Simulation summary

When one I atom captured by the Ti monovacancy in Al3Ti (space group I4/mmm, #139) (3 Ti and 9 Al around I, with one Al hop giving V_Al + Al_Ti) is calculated with r2SCAN, the vibrational energy ħω of I in the fixed host (lowest of three modes) is 16 meV, the vibrational energy ħω of I in the fixed host (middle of three modes) is 17 meV and the vibrational energy ħω of I in the fixed host (highest of three modes) is 18 meV.
We ran r2SCAN on one I atom captured by the Ni monovacancy in Ni3Si (space group Pm-3m, #221) (11 Ni and 1 Si around I, with one Si hop giving V_Si + Si_Ni) and found that its vibrational energy ħω of I in the fixed host (lowest of three modes) is 20 meV, its vibrational energy ħω of I in the fixed host (middle of three modes) is 21 meV and its vibrational energy ħω of I in the fixed host (highest of three modes) is 22 meV.